Simulation summary

Within DFT (LDA), a two-dimensional structure of ordered In0.5Al0.125Ga0.375S0.75Se0.25 is found to have a hole mass (harmonic mean over directions) of 3.460 m_e.
Nb1 Ni1 Si2 (100) in P4/nmm, no. 129 (film thickness 3.5 Å) was studied in DFT-PBEsol, where its magnetic moment equals 0.00 μB per atom.
Within hybrid DFT (HSE06), substitutional Ni on the Sn site in chalcopyrite zinc tin arsenide (1 of 8 replaced) (remark: doubtful: it includes the strain energy of another functional's geometry) is found to have a substitution energy of 2.03 eV.
V substituting for Pd (next to 5 Pd and 5 Ti) in Ti3Pd5 in P4/mmm (1 in 20) was studied in r²SCAN+D3(BJ), where its substitution energy equals 1.25 eV.
Within HISS, As3 Bi1 Se6 (010) in P2_1/m, no. 11 (film thickness 7.7 Å) is found to have an electron affinity of 4.57 eV.
Within hybrid DFT (HSE06), Ag1 Al1 Au4 Mg2 in R-3m, no. 166 is found to have a density of states within about 0.4 eV of the Fermi level of 0.221 states/eV per atom.
Substitutional As on the Se site in Mo1 S3 Se1 Ta1 in R3m, no. 160 (1 of 4 replaced) was studied in MACE-MPA-0 (machine-learned potential) (remark: doubtful: it includes the strain energy of another functional's geometry), where its substitution energy equals 1.25 eV.
Within DFT (r2SCAN), Au8 Ga2 Sb1 (110) in C2/m, no. 12 (film thickness 11.2 Å) (remark: doubtful: the cells may differ in a second way, such as a distortion that only some of them made, so their differences needn't come from the stated change) is found to have a work function of 4.74 eV.
Cr substituting for Mn in Mn2SCl2 in C2/m (1 in 12) was studied in rVV10, where its net spin moment of the cell equals 1 μB and its largest spin moment on one atom equals 4.322 μB.
Substitutional Co on the Mo site in A15 Mo3Al (with 4.17% cobalt) was studied in BLYP, where its density of states within about 0.4 eV of the Fermi level equals 0.556 states/eV per atom.
Within MACE-MPA-0 (machine-learned potential), Nb3SiN in Cmcm is found to have a shear modulus (Hill average) of 97.94 GPa, a Young's modulus (Hill average) of 258.1 GPa, a Poisson's ratio (Hill average) of 0.317, a longitudinal speed of sound in a polycrystal of 6.945 km/s, a transverse speed of sound in a polycrystal of 3.593 km/s and an elastic Debye temperature of 496.3 K.
Within DFT-PBEsol, substitutional Nb on the Zr site in half-Heusler ZrPdGe (1 of 8 replaced) is found to have a substitution energy of 1.91 eV.
Within SOGGA, substitutional Mn on the Fe site in Al2 Fe1 Rh3 in P4/mmm, no. 123 (1 of 4 replaced) (remark: doubtful: it includes the strain energy of another functional's geometry) is found to have a substitution energy of -0.25 eV.
Au1 Si1 Y1 in P6_3mc, no. 186 was studied in DFT (LDA) (remark: doubtful: it includes the strain energy of another functional's geometry), where its formation energy equals -0.90 eV per atom.
HfV8W3 in P3m1 was studied in hybrid DFT (HSE06), where its density of states within about 0.4 eV of the Fermi level equals 0.416 states/eV per atom.
Within DFT (LDA), substitutional As on the P site in B1 P1 Si2 in I-42d, no. 122 (1 of 16 replaced) (remark: doubtful: it includes the strain energy of another functional's geometry) is found to have a substitution energy of 0.60 eV.